Computed values

Compound & Space group & Case & Functional & Remark & Result \\
\hline
Co(CO)$_{3}$(NO)(ads) on CoSi$_{2}$(110) with Co/Si termination & - & - & detailed balance with unit sticking on RPBE//rev-vdW-DF2 & the same calculation in rev-vdW-DF2 missed its lab check on binding energies; a bond is so stretched that an adsorbate may be little more than its pieces; a ligand is bound by another atom than usual & log10 of the rate constant for desorption in s⁻¹ at 200 °C 9.9; log10 of the rate constant for desorption in s⁻¹ at 300 °C 11.5; log10 of the rate constant for desorption in s⁻¹ at 400 °C 12.5 \\
hydroxylated (111) surface of bixbyite-type In$_{2}$O$_{3}$, bearing 3.4 bridging OH groups per square nanometre & - & reaction OH* + MeSO3H → O3SMe* + H2O (surface group's replacement), in-plane supercell area 1.78 nm² & rev-vdW-DF2//r2SCAN+rVV10 & not checked against measurements; a barrierless path may exist; a higher saddle may lie on the way; a lower path may exist; the product isn't quite the equation's; the saddle covers only a later part of the step; the saddle covers only part of the step & reverse reaction barrier relative to the adsorbed product state 0.25 eV \\
wet-etch cleavage of the Si–P bond of SiF$_{3}$–PH$_{2}$ (Si:P cluster model) by OH⁻(aq) & - & 3 additional explicit H₂O, etchant at 1 mol L⁻¹, associative reaction path & ωB97M-V/SMD//B3LYP-D4 & this method missed its lab check & gas-phase electronic energy term in the Gibbs free energy barrier ΔG‡ at 25 °C 43.0 kJ mol⁻¹; implicit-solvent correction to the activation free energy at 25 °C 24.5 kJ mol⁻¹; zero-point component ΔE$_{ZPE}$ of the Gibbs activation energy at 25 °C -10.0 kJ mol⁻¹; thermal enthalpy correction to ΔG‡ (excluding ZPE) at 25 °C 0.2 kJ mol⁻¹; entropic component of the activation free energy (−TΔS, 25 °C) -1.5 kJ mol⁻¹ \\
zinc blende GaAs & - & beryllium-on-gallium substitution next to an arsenic-on-gallium antisite (Be$_{Ga}$–As$_{Ga}$), charge 0, spin 1/2, about Cs symmetry, nucleus: As with 4 As at 2.52 to 2.58 Å, part of the defect, 2.58 Å from the atom with the most spin & DD-PBE0 on HSE06 geometries & the isotropic part lacks core polarization & ⁷⁵As isotropic hfcc 2554 MHz; ⁷⁵As anisotropic hyperfine constant b (A∥ = a + 2b) 2.34 MHz \\
clean (-111) face of HfO$_{2}$ in the monoclinic phase & - & surface O atom (bonded to 3 Hf, and to Nb of the adsorbate; 0.4 Å below the adsorbate-free surface's top heavy atom) beside reacted NbCl5 (split into Cl4Nb (on Hf and O) and Cl (on Hf)), surface concentration Γ = 0.76 nm⁻² & PBEsol ΔSCF on r2SCAN+rVV10 geometries & its lab check passed, but had no case like this; other products may be lower & BE(O 1s) relative to E$_{vac}$ of the surface prior to adsorption (single-line experimental calibration) 536.03 eV; binding energy offset of the oxygen 1s photoemission peak from the substrate's own peak 0.38 eV \\
a single Cu adatom on 4H-SiC(0001), with one H on each top Si atom & - & unreacted with the surface & PBEsol & the same calculation in r2SCAN+rVV10 missed its lab check & single-atom adsorption strength relative to the gas-phase atom (higher = more strongly bound) 1.19 eV \\
α-cristobalite SiO$_{2}$(101) with 4.9 Q³ silanols/nm² & - & C atom (in C5H5FeO3; bonded to H, 2 C and Fe; one of 3 alike) of the adsorbed product of the step O-Fe(C5H5)* + O3 → O-Fe(C5H5O3)* (earlier: FeCp2 binds at O-H and loses Cp as CpH), surface concentration Γ = 0.61 nm⁻² & HSE06 ΔSCF on r2SCAN+rVV10 geometries & not checked against measurements; the product may have lower forms; less sure, as electrons probably drifted into a level that the hole pulls down & core-level C 1s binding-energy shift (relative to C bonded to H, 2 C and Fe in gaseous FeCp2) 0.11 eV \\
cubic WN & Pm-3m & tin-on-tungsten substitution (Sn$_{W}$) & r²SCAN & not checked against measurements & Sn impurity formation energy, referenced to bulk Sn and bulk W 4.16 eV \\
the aqueous reaction HF + H7FO6Si5 (SMILES F[Si]12O[SiH2]O[SiH](O[SiH2]O1)O[SiH2]O2) → H8F2O6Si5 (SMILES O[SiH2]O[SiH]1O[SiH2]O[Si](F)(F)O[SiH2]O1) & - & undissociated molecules at 1 mol/L in pure water, no explicit solvent & ωB97M-V/C-PCM//B3LYP-D4 & checked against only a few measurements & free energy of reaction ΔG$_{r}$ (T = 25 °C) -9.5 kJ mol⁻¹ \\
Mg-doped zinc-blende BeO (25% of cations replaced) & - & zero stress, one Be$_{36}$Mg$_{12}$O$_{48}$ special quasirandom structure (SQS) & r2SCAN+rVV10 & not checked against measurements & energy relative to the wurtzite-type (B4) structure 51.9 meV per formula unit \\
A-La$_{2}$O$_{3}$ & - & oxygen vacancy defect next to an aluminum-on-lanthanum substitution (v$_{O}$–Al$_{La}$), charge +1, at a 6-fold site of O, C1 but nearly Cs symmetry, local vibrational mode: the 4th highest of 4, mainly a stretch of O-Al & r²SCAN & - & KE(defect Al)/KE(mode) 0.29; modal KE fraction (O neighbour, 1.81 Å from defect Al) 0.18; fractional contribution to the mode's kinetic energy from the largest contributor of 3 oxygen atoms 1.80 Å from the defect's aluminum 0.15; kinetic energy distribution (KED) fraction for the 2nd most contributing of 3 O atoms located 1.80 Å from the defect Al 0.12; fraction of the mode's kinetic energy on an O atom 1.80 Å from the defect's Al (3rd largest fraction among 3 such atoms) 0.09; angle of the mode eigenvector to the crystallographic c axis at the defect's aluminum atom 7 degrees \\
MoO$_{2}$I$_{2}$* → MoOI$_{2}$* + O* on Mo(110) precovered with 10.7 Si/nm² & - & slab cell with a surface area of 1.12 nm² & optB88-vdW//rev-vdW-DF2 & the same calculation in rev-vdW-DF2 missed its lab check on clean surfaces' barriers; the surface itself rearranges; the layer rearranges into a higher form than its reference, and a lower one may exist; DFT didn't follow the whole path; a reactant or product has no intact minimum & transition-state level on the energy profile, with the gas-phase reactant as zero -3.13 eV; ΔE$_{TS}$ relative to the clean surface (gas-phase reference for both) 2.61 eV \\
NiSi & Pnma & free-standing 0.67 nm thick (010) film, 4 atomic layers, with 3.5 Cl atoms/nm² adsorbed in an ordered layer on the top face, 300 K, current along [100] & r²SCAN & not checked against measurements & width-normalized ballistic conductance 4.17 G₀/nm; ballistic Landauer conductance per cross-sectional area G/A 0.484 ×10¹⁵ S/m²; bulk-normalized ballistic conductance per area 0.748; conductivity ratio σ/σ$_{bulk}$ assuming equal, constant relaxation times 0.466; ballistic conductance ratio G/G$_{clean}$ (same crystallographic direction) 0.710 \\
association complex formed by Hf(CH$_{3}$)Cl$_{3}$ and Al(CH$_{3}$)$_{3}$ in the gas phase before they exchange ligands to yield Hf(CH$_{3}$)$_{2}$Cl$_{2}$ and Al(CH$_{3}$)$_{2}$Cl & - & calculated as a singlet & r2SCAN-D4//ωB97X-D3(BJ) & not checked against measurements & H(298 K) − ΣH(free reactants, 298 K) -78.5 kJ mol⁻¹ \\
zincite (ZnO) & - & vanadium-on-zinc substitution, lowest-energy structure taken separately for each charge & DD-r2SCAN & not checked against measurements & (+2/+1) thermodynamic transition level above the valence band edge 1.53 eV; dε(+2/+1)/dP, referenced to the VBM -21 meV/GPa; pressure coefficient of the (+2/+1) transition level relative to the conduction band, as depth below the CBM 36 meV/GPa \\
Zn-doped AlSb (F-43m, 2.7×10²⁰ cm⁻³, 1.56% of Al sites substituted) & - & neutral dopant repeated periodically, cell clamped at the dopant-free r2SCAN+rVV10 lattice, SO coupling ignored & r²SCAN & not checked against measurements & v$_{doped}$/v$_{undoped}$ (band velocity at the Fermi surface, supercell folding corrected) 0.97; fraction of spectral weight remaining in the unfolded band at the Fermi surface (FS) 92 %; Zn character of the band at the Fermi surface 1.4 %; Fermi-surface band character from the original atom on the dopant site, before substitution 0.2 % \\
diamond cubic Si & Fd-3m & B on Si's site next to interstitial Fe, net spin 4 μB at charge +1 and 3 μB at charge 0 & HISS & such barriers missed their lab check, and real ones can be far lower & E$_{b}$ (Marcus), hole capture, q = 0 0.03 eV \\
the reaction Ir(C2H4)2(Cp)* → Ir(C2H4)2* + (Cp)* on Ir(211) precovered with 7.7 CO per nm² & - & 1.82 nm² cell & RPBE//rev-vdW-DF2 & the barrier may be too high, as the path starts above the reactants' lowest state; DFT didn't follow the whole path; the reactant is unbound in this method, so this means little & E$_{a}$ from the adsorbed reactant 3.71 eV \\
hexagonal V$_{2}$AlC & P6$_{3}$/mmc & titanium diffusion via vacancies, on the Al sublattice, in a pair with one Al vacancy & RPBE on r2SCAN geometries & the same calculation in r2SCAN missed its lab check; diffusion in real samples may be far faster & diffusion activation energy at the equilibrium vacancy concentration, bulk Al reference 3.67 eV \\
the reaction RuCp2* → Ru(cyclo[CCHCHCHCH])(Cp)* + H* on Ru(10-15) precovered with 8.9 O per nm² & - & 1.69 nm² cell & rev-vdW-DF2 & the layer has a lower arrangement that the search missed; the layer rearranges into a higher form than its reference, and a lower one may exist; the search may have missed a lower arrangement of the layer & r(C···H) of the scissile bond in the transition structure 1.66 angstrom; magnitude of the TS imaginary frequency with the slab atoms held fixed 698 1/cm; q$_{ads}$(TS), net Bader charge -0.25 e; ZPE correction to E$_{a}$,fwd -0.18 eV \\
amorphous indium gallium zinc oxide with an atomic ratio of In:Ga:Zn = 1:2:1 & - & O atom (neighbours Ga at 1.81 Å (which has 4 O), Zn at 1.87 Å (3 O), In at 2.08 Å (5 O); 2.71 Å from the defect) at an O vacancy (charge 0; the missing O was bonded to 1 In, 1 Ga and 1 Zn; nearest metals Ga at 1.7 Å, In at 1.8 Å, Zn at 1.9 Å, Ga at 3.7 Å and In at 4.0 Å), 1 eV broadening applied, energy calibrant: measured ZnO peak & r2SCAN with a full core hole & such values missed their lab check; a learned potential made the glass & oxygen K-edge photoabsorption onset (defined by σ reaching 0.25 Mb) 532.11 eV; O K-edge XAS centroid (528–548 eV) 538.87 eV; O K-edge XAS peak position (1st of 4 peaks) 533.5 eV; absorption peak position E$_{peak}$ at the O K edge (peak 2 of 4) 536.5 eV; O K-edge XAS peak energy E$_{peak}$ (3rd of 4) 539.0 eV; location of the 4th of 4 maxima in the O K-edge absorption cross-section 544.0 eV \\
short-circuited metal-insulator-metal stack (metal: Mo(110), insulator: wurtzite Al$_{0.67}$Sc$_{0.33}$N(0001)) & - & 8 cation planes thick, ordered alloy with zigzag chains of the rarer cation, bcc Mo strained to fit the film, single domain, with Y in place of all the outermost cations at its top interface & LDA on r2SCAN+rVV10 geometries & not checked against measurements; an interface reacted; carriers spilled into the film in r2SCAN+rVV10, so barriers and fields reflect a pinned band edge, not the interface & change in mean electron barrier of both interfaces on polarization reversal (P$_{up}$ − P$_{down}$) 0.65 eV \\
LaF$_{3}$(0001) facet & - & reaction La(NH2)2* + F* + NH3(g) → La(NH2)3* + HF(g) at a top La atom (originally bonded to 9 F), 1.33 nm² slab cell & ωB97M-V//r2SCAN+rVV10 & not checked against measurements; a state may be metastable & ΔE$_{rxn}$ for the ligand-uptake step 1.77 eV \\
amorphous indium gallium zinc oxide with an atomic ratio of In:Ga:Zn = 3:1:2 & - & Zn atom (neighbours O at 2.00, 2.06, 2.08, 2.15 and 2.15 Å; nearest metal Zn at 3.04 Å; 2.56 Å from the defect) at interstitial H (charge +1; as a hydroxyl; nearest metals In at 2.4 Å, In at 2.4 Å, Ga at 2.4 Å, Zn at 2.6 Å and Zn at 3.2 Å) & r²SCAN & not checked against measurements; a learned potential made the glass; without the cell's charged background, about 0.2 eV higher per unit of positive charge; with the core hole its sign may differ & initial-state Zn 1s binding energy relative to the average for zinc in the defect-free film 0.07 eV; Zn 1s BE shift (initial state only, same atom, defective minus pristine) 0.31 eV \\
single Bi adatom at a densely packed step edge of V(110) & - & - & transition-state theory on RPBE with PBEsol's prefactor & the same calculation in r2SCAN+rVV10 missed its lab check on barriers; the adatom is metastable, as it's lower once it enters or rearranges the surface; only a scale, as the barrier is under 3 kT & terrace site-to-site jump frequency per path at 250 °C 7.7e+10 s⁻¹; terrace site-to-site jump frequency per path at 400 °C 1.3e+11 s⁻¹ \\
amorphous indium gallium zinc oxide with an atomic ratio of In:Ga:Zn = 1:4:1 & - & O atom (neighbours Ga at 1.81 Å (which has 4 O), Ga at 1.92 Å (5 O), Ga at 1.97 Å (5 O)), no defects, quench #8, broadening = 1 eV, energy calibrated to expt. ZnO peak & LAK with a full core hole on r2SCAN geometries & not checked against measurements; a learned potential made the glass & O K-edge XAS peak cross-section (1st of 2 peaks) 1.57 Mb; O K-edge XANES peak height (absolute cross section, 2nd of 2 peaks) 0.56 Mb \\
bare Cu(111) & - & O atom (bonded to C; one of 2 alike) of intact adsorbed RuCpEt(CO)2, coverage 1.14 per nm² & r2SCAN+rVV10 & - & oxygen–carbon bond length 1.18 angstrom; vertical offset Δz from the highest non-H atom of the pre-adsorption surface 2.6 angstrom \\
tetragonal Ti$_{2}$N & P4$_{2}$/mnm & bromine hopping between interstitial positions, top of the minimum-energy path for diffusion along [001], 6 Ti and 6 N in the coordination shell of Br & r²SCAN & - & q$_{Bader}$(Br) -0.94 e; V$_{Bader}$(Br) 17.8 Å³ \\
the reaction Pt(CH3)2(cod)* → Pt(CH3)2* + cod* on Pt(111) & - & cod: 1,5-cyclooctadiene & r2SCAN+rVV10//rev-vdW-DF2 & the same calculation in rev-vdW-DF2 missed its lab check; it probably has a faster way to split; no saddle, and the path may rise further & E$_{max}$(proposed path) − E(adsorbed reactant) 0.36 eV; E$_{a}$,app along the proposed path (gas-phase reactant as reference) -2.31 eV \\
first transition state in the aqueous oxidation of the Si-Si bond of SiF3-SiH2CH3 (a cluster model of carbon-doped silicon) by peracetic acid & - & 3 further explicit waters, etchant at 1 mol/L, multistep oxidation; at this point: Si-O forms and H transfer & ωB97M-V/SMD//B3LYP-D4 & - & Wiberg bond order (WBO) of the silicon–silicon bond to the leaving group 0.91; IAO atomic charge at the Si centre 1.62 e; intrinsic atomic orbital (IAO) charge of the departing silicon 0.56 e; Si-O WBO (bond being formed) 0.28 \\
reaction in which aqueous peracetic acid oxidizes the silicon–hydrogen bond of the Si(GeH$_{3}$)(SiH$_{3}$)$_{2}$-H cluster model for SiGe & - & concerted oxidation with 3 additional explicit waters, etchant concentration 1 mol L⁻¹ & ωB97M-V/SMD//B3LYP-D4 & this method missed its lab check & electronic energy of the transition state relative to the separated reactants (Si-O forms, H-O forms, Si-H breaks, O-O breaks and H transfer) 89.9 kJ/mol \\
amorphous In-Zn-O with In:Zn = 2:1 & - & O atom (bonded to 2 In and 1 Zn at 2.04 to 2.12 Å), defect-free, melt-quenched sample 4 & r²SCAN & such values missed their lab check; a learned potential made the glass; the sign means little, as η is near 1 & electric quadrupole coupling constant C_Q of the O-17 nucleus 5.02 MHz; electric-field-gradient (EFG) asymmetry η 0.92 \\